DFT results

We ran r2SCAN+D3(BJ) on an atomically thin sheet of TlGaSeTe (remark: doubtful: the gap is so narrow that the bands may be crossed or inverted) and found that its computed minimum vertical band gap is 0.029 eV.